DFT results

Within r2SCAN meta-GGA, PdZn₄La [F4̄3m, #216] is found to have a ΔEf of -0.33 eV/atom.